DFT results

Task: estimate the HSE06 result for Ta3W2V (P4/mmm).
Answer: lowest optical phonon frequency at Γ (imaginary shown as negative) 53.87 cm-1